bare Ru(0001), C atom (in C3H7Cl2Si; bonded to 2 H, C and Si) of reacted Si(nPr)Cl3 (split into C3H7Cl2Si (on Ru) and Cl (on Ru)), coverage 0.99 per nm² by PBEsol ΔSCF on r2SCAN+rVV10 geometries (remark: its lab check passed, but had no case like this; other products may be lower) → C 1s core-electron binding energy (CEBE) from E_F on a scale anchored to one measured line 284.03 eV
gas-phase ion-pair dissociation e⁻ + C3F6 → CF2CFCF2⁺ + F⁻ + e⁻, parent molecule: hexafluoropropene by B2GP-PLYP-D3(BJ)//ωB97X-D3(BJ) (remark: not checked against measurements) → thermochemical onset at 0 K 9.38 eV